According to optB86b-vdW on r2SCAN geometries, tungsten diffusion by exchange with a vacancy in palladium silicide (Pd2Si) (#189) (substitutional on the Pd site, paired with a Pd vacancy, chemical potentials limited by the elemental phases or spontaneous vacancy formation, competing compounds neglected) (remark: the same calculation in r2SCAN missed its lab check; diffusion in real samples may be far faster) has an activation energy for diffusion including vacancy formation in the palladium-rich limit of 2.96 eV and an activation energy for diffusion including vacancy formation in the silicon-rich limit of 1.95 eV.

According to optB86b-vdW on r2SCAN geometries, tantalum diffusion by exchange with a vacancy in OsAl intermetallic (#221) (substitutional on the Al site, paired with an Al vacancy, chemical potentials limited by the elemental phases or spontaneous vacancy formation, competing compounds neglected) (remark: the same calculation in r2SCAN missed its lab check; diffusion in real samples may be far faster) has an activation energy for diffusion including vacancy formation in the osmium-rich limit of 6.99 eV and an activation energy for diffusion including vacancy formation in the aluminum-rich limit of 7.72 eV.